compound; system; method; remark; principal component of the ⁵⁷Fe hyperfine tensor (smallest in absolute value) [MHz]; principal value of A(⁵⁷Fe) with the middle absolute value [MHz]; largest-magnitude principal value of the ⁵⁷Fe hyperfine tensor [MHz]; core contribution to A_iso(⁵⁷Fe) [MHz]
wurtzite gallium(III) nitride; Zn_Ga-Fe_Ga, charge 0, spin 2, about C1 symmetry, nucleus: Fe with 4 N at 1.87 to 1.95 Å, part of the defect and with the most spin; hybrid DFT (HSE06); "transition-metal guests' couplings missed their lab check; the orbital term is left out, and may be large"; -11.9; -15.5; -18.0; -31.6
diamond cubic silicon; Fe_i-Au_Si, charge 0, spin 3/2, about Cs symmetry, nucleus: Fe with 9 Si at 2.40 to 2.91 Å and 1 Au at 2.56 Å, part of the defect and with the most spin; hybrid DFT (HSE06); "transition-metal guests' couplings missed their lab check; the orbital term is left out, and may be large"; -3.05; -11.1; -11.7; -31.5